DFT results

DFT (r2SCAN) run on triclinic Na2Ni2USe4 (space group No. 2) finished: barycentre of the filled part of the Se 4p band referenced to the Fermi energy = -3.53 eV
DFT (r2SCAN) run on tetragonal Mn3P (space group No. 82) finished: reflectivity for light of wavelength 450 nm = 48 %, reflectivity for light of wavelength 550 nm = 51 %, reflectivity for light of wavelength 633 nm = 54 %, reflectivity for light of wavelength 650 nm = 54 %